DFT results

compound  symmetry  case  method  remark  volume [Å³/atom]
InGa2Al3Sb6  P3m1  at 3 GPa  HSE06  -  29
Fe7NiN2  I4/mmm  -  PBEsol  doubtful: two programs disagree under PBEsol  10
Be4Br6ICl  P1  -  HSE06+D3  -  30
Pt5Se6Te4  P3m1  +1.5% uniaxial strain along [11-20]  r2SCAN+D3(BJ)  -  22
NbSi5C6  P3m1  -  GFN1-xTB (tight binding)  -  12
RuCuAl6  Fm-3m  -  LDA  -  14
CsPtH2  Cmcm  -  HSEsol  -  22
NaLaAuAs  F-43m  -  r²SCAN  -  24